Calculations on the (110) facet of ordered WGe$_{0.5}$Si$_{1.5}$ in P4mm (6.9 Å slab) with MACE-MPA-0 (machine-learned potential) yield a surface energy per unit area of 1.75 J m⁻².
Calculations on the (110) facet of B2 LuAu in Pm$\bar{3}$m (14.8 Å slab) with r2SCAN yield a surface energy per unit area of 1.17 J m⁻².
With PBEsol, we obtain for the (010) facet of Fe$_5$CoNi$_2$ in Cmm2 (9.6 Å slab) a surface energy per unit area of 2.68 J m⁻².
Calculations on the (110) surface of TiTaSi4 in F222 (4.1 Å film) with r2SCAN (remark: doubtful: it includes the strain energy of another functional's geometry) yield a surface energy per unit area of 2.05 J m⁻².
With MACE-MPA-0 (machine-learned potential), we obtain for the (110) facet of ScNbGa$_2$ in P4/mmm (8.2 Å slab) a surface energy per unit area of 1.27 J m⁻².
Calculations on the (10$\bar{1}$0) facet of ThNiIn in P$\bar{6}$2m (12.5 Å slab) with MACE-MPA-0 (machine-learned potential) yield a surface energy per unit area of 1.20 J m⁻².
Calculations on the (11-20) surface of Al2PAs in R3m (9.9 Å film) with PBE+D3(BJ) (remark: doubtful: it includes the strain energy of another functional's geometry) yield a surface energy per unit area of 1.05 J m⁻².
With MACE-MPA-0 (machine-learned potential), we obtain for the (010) facet of TiTaSi$_2$ in Immm (4.5 Å slab) a surface energy per unit area of 1.18 J m⁻².
Calculations on the (010) facet of SnGeSiN$_4$ in P2$_1$/m (4.7 Å slab) with r2SCAN yield a surface energy per unit area of 2.19 J m⁻².
With r2SCAN, we obtain for the (11$\bar{2}$0) facet of WSiC$_2$ in P3m1 (4.6 Å slab) (remark: doubtful: it includes the strain energy of another functional's geometry) a surface energy per unit area of 2.15 J m⁻².
With r2SCAN, we obtain for the (110) surface of gamma-CuI in F-43m (19.0 Å film) a surface energy per unit area of 0.14 J m⁻².
With PBE, we obtain for the (100) facet of Ni$_3$Cu in I4/mmm (7.1 Å slab) a surface energy per unit area of 2.03 J m⁻².
Calculations on the (110) facet of ZrCd$_2$ in I4/mmm (11.0 Å slab) with PET-OMat-S (machine-learned potential) yield a surface energy per unit area of 1.07 J m⁻².
With PBE, we obtain for the (10$\bar{1}$0) facet of Sc$_2$AlN$_3$ in P$\bar{3}$m1 (8.1 Å slab) a surface energy per unit area of 2.93 J m⁻².
Calculations on the (0001) surface of α-quartz GeO2 in P3121 (9.5 Å film) with MACE-MPA-0 (machine-learned potential) yield a surface energy per unit area of 0.49 J m⁻².
Calculations on the (010) facet of ordered Hf$_{0.5}$Ti$_{0.5}$O$_2$ in P2$_1$2$_1$2 (7.6 Å slab) with PBEsol yield a surface energy per unit area of 1.40 J m⁻².
With MACE-MPA-0 (machine-learned potential), we obtain for the (001) surface of AuAg3 in C2/m (14.7 Å film) a surface energy per unit area of 0.78 J m⁻².
Calculations on the (11-20) surface of CdZnO2 in R3m (8.3 Å film) with MACE-MPA-0+D3(BJ) (machine-learned potential) yield a surface energy per unit area of 0.90 J m⁻².
Calculations on the (010) facet of α-CaH$_2$ (5.3 Å slab) with PBEsol yield a surface energy per unit area of 0.77 J m⁻².
With PBE, we obtain for the (11$\bar{2}$0) facet of RhCo in R$\bar{3}$m (7.8 Å slab) (remark: doubtful: it includes the strain energy of another functional's geometry) a surface energy per unit area of 2.22 J m⁻².
Calculations on the (001) facet of WMo$_2$ in Fmmm (20.0 Å slab) with PBEsol yield a surface energy per unit area of 3.15 J m⁻².
Calculations on the (11$\bar{2}$0) facet of BaAgAs in P6$_3$/mmc (11.4 Å slab) with LDA (remark: doubtful: it includes the strain energy of another functional's geometry) yield a surface energy per unit area of 0.89 J m⁻².
With SevenNet-0 (machine-learned potential), we obtain for the (100) facet of PtNiSi$_2$ in Pmn2$_1$ (3.5 Å slab) a surface energy per unit area of 1.07 J m⁻².
With PBE, we obtain for the (11$\bar{2}$0) facet of RuCuAl$_4$ in R$\bar{3}$m (8.2 Å slab) a surface energy per unit area of 1.32 J m⁻².